First-principles data

indium gallium nitride InGa2N3 (No. 21) by PET-OMat-S+D3(BJ) (machine-learned potential) → lowest ω_opt(Γ) (< 0 if imaginary) 119.6 cm-1
barium strontium oxide BaSr2O3 (No. 164) by DFT-PBEsol → calculated minimum direct energy gap 2.651 eV
GeSi9 (No. 82), biaxial ε∥ = -2.4%, (001) plane by DFT (LDA) → calculated band gap 0.2 eV
β-Sn3N4 by DFT-PBEsol → lowest ω_opt(Γ) (< 0 if imaginary) 33.74 cm-1